Calculations on a random distribution of Ti on the Cu sublattice of Cu (space group Fm-3m) (defect-to-lattice-site ratio 2.9:100, frozen ions, orientationally averaged) with r²SCAN + Kubo-Greenwood on PBEsol geometries yield a ρ_res of 27.8 μΩ cm and a residual resistivity per unit defect concentration of 9.6 μΩ cm per % of sites. Calculations on randomly placed Ge atoms on Al sites in RuAl (space group Pm-3m) (11.8 per 100 lattice sites, or 24% of the Al sites, atoms at rest, averaged over directions) with LDA + Kubo-Greenwood on PBEsol geometries yield a ρ_res of 4.0 μΩ cm and a residual resistivity per unit defect concentration of 0.34 μΩ cm per % of sites. With r²SCAN + Kubo-Greenwood on PBEsol geometries, we obtain for a random distribution of Rh on the Ni sublattice of NiAl (space group Pm-3m) (11.8 defects per 100 lattice sites, i.e. 24% of the Ni sublattice, static lattice, directionally averaged) a ρ_res of 22.1 μΩ cm and a residual resistivity per unit defect concentration of 1.9 μΩ cm per % of sites. Calculations on a random distribution of F on the Si sublattice of TiSi2 (space group Fddd) (11.9 defects per 100 lattice sites, i.e. 18% of the Si sublattice, static lattice, directionally averaged) with r²SCAN + Kubo-Greenwood on PBEsol geometries (remark: the lattice partly rebuilt itself on relaxing) yield a ρ_res of 188 μΩ cm and a residual resistivity per unit defect concentration of 16 μΩ cm per % of sites.